DFT results

r2SCAN+rVV10//rev-vdW-DF2 gives the reaction AlCl3* → AlCl2* + Cl* on Al-terminated γ-TiAl(110) precovered with 6.6 I per nm² (supercell area of 1.37 nm²) (remark: the same calculation in rev-vdW-DF2 missed its lab check on clean surfaces' barriers; the surface itself rearranges; the barrier may be far too high, as the path may not begin at the reactant's lowest pose; may include a further rebuilding of the surface; the slab's lower magnetic state isn't used) a forward barrier E_a,fwd, referenced to the adsorbed reactant of 0.93 eV.

harmonic transition-state theory on rev-vdW-DF2 predicts that the decomposition of surface-bound CH3CH2I to surface-bound C2H5 and I on Rh(111) with 3.0 coadsorbed CH2CHCH2 per nm² (supercell area of 1.01 nm²) (remark: this method missed its lab check on clean surfaces' barriers; any barrier to entering the layer is left out) has a log10 of the reactive uptake coefficient at 300 °C, excluding site blocking by the layer of -0.1.

r2SCAN + T-matrix and Boltzmann transport predicts that Mn on Ga's site in β-Ga2O3 (space group C2/m) (octahedral Ga site, neutral, 4 unpaired electrons, 1e20 defects/cm³) (remark: this method missed its lab check; leaves out scattering by the defect's spin or reorientation) has an average rate of phonon scattering by defects at 1.5 THz of 3.4 ns⁻¹, an average rate of phonon scattering by defects at 2 THz of 13 ns⁻¹, an average rate of phonon scattering by defects at 3 THz of 28 ns⁻¹, an average rate of phonon scattering by defects at 4 THz of 22 ns⁻¹ and an average rate of phonon scattering by defects at 6 THz of 24 ns⁻¹.

r2SCAN predicts that Li on C's site in 4H-SiC (space group P63mc) (4H polytype, quasi-cubic (k) C site, charge +1, Li relaxed off the site, like an interstitial beside a vacancy) has a distance of the lithium atom from its nominal lattice position of 1.75 Å.